{"compound": "sapphire (Al2O3)", "system": "Rh substitutional on Al, charge -1, spin 1/2, about C1 symmetry, nucleus: O with 3 Al at 1.77 to 1.89 Å and 1 Rh at 2.16 Å, 2.16 Å from the atom with the most spin", "method": "hybrid DFT (HSE06)", "p-projected spin magnetization within the atom's PAW sphere [electrons]": 0.063}
{"compound": "wurtzite GaN", "space_group": "P6_3mc, no. 186", "system": "P substitutional on N paired with a Li substitutional on Ga, charge -1, spin 1/2, about C3v symmetry, nucleus: N with 3 Ga at 1.89 to 1.90 Å and 1 Li at 1.96 Å, 3.1 Å from the atom with the most spin, mean of 3 alike", "method": "hybrid DFT (HSE06)", "p-projected spin magnetization within the atom's PAW sphere [electrons]": 0.060}
{"compound": "2H-AlN", "system": "interstitial N paired with a B substitutional on Al, charge 0, spin 1/2, about Cs symmetry, nucleus: N with 1 N at 1.36 Å and 3 Al at 1.88 to 1.94 Å, 1.36 Å from the atom with the most spin", "method": "hybrid DFT (HSE06)", "p-projected spin magnetization within the atom's PAW sphere [electrons]": 0.156}
{"compound": "tetragonal GeO2", "system": "Tc substitutional on Ge, charge 0, spin 3/2, about D2h symmetry, nucleus: O with 3 Ge at 1.87 to 1.92 Å, 3.46 Å from the atom with the most spin, mean of 4 alike", "method": "hybrid DFT (HSE06)", "p-projected spin magnetization within the atom's PAW sphere [electrons]": 0.004}
{"compound": "ordered Hf0.5Zr0.5O2", "space_group": "Pc, no. 7", "system": "O monovacancy paired with a Sc substitutional on Hf, polar orthorhombic phase, Hf and Zr in alternate (001) planes, charge +2, spin 1/2, on the O site with 2 Hf and 1 Zr at a mean 2.11 Å, about C1 symmetry, nucleus: O with 2 Zr at 2.17 to 2.27 Å and 1 Sc at 2.24 Å, with the most spin", "method": "hybrid DFT (HSE06)", "p-projected spin magnetization within the atom's PAW sphere [electrons]": 0.657}
{"compound": "B1 MgO", "system": "B substitutional on Mg paired with a B substitutional on Mg, charge +1, spin 1/2, about C2 symmetry, nucleus: O with 1 B at 1.43 Å and 4 Mg at 2.01 to 2.41 Å, 1.43 Å from the atom with the most spin, mean of 2 alike", "method": "hybrid DFT (HSE06)", "remark": "this charge is never the stable one", "p-projected spin magnetization within the atom's PAW sphere [electrons]": 0.051}
{"compound": "B4 ZnO", "system": "Ir substitutional on Zn, charge 0, spin 3/2, about C3v symmetry, nucleus: O with 4 Zn at 1.97 to 1.98 Å, 3.31 Å from the atom with the most spin", "method": "hybrid DFT (HSE06)", "p-projected spin magnetization within the atom's PAW sphere [electrons]": 0.002}
{"compound": "h-BN", "space_group": "P63/mmc", "system": "Mg on B's site next to interstitial H, at the measured lattice, charge -1, spin 1/2, about Cs symmetry, nucleus: N with 1 H at 1.02 Å, 2 B at 1.44 Å and 1 Mg at 2.17 Å, 3.69 Å from the atom with the most spin", "method": "hybrid DFT (HSE06)", "remark": "this charge is never the stable one", "p-projected spin magnetization within the atom's PAW sphere [electrons]": 0.016}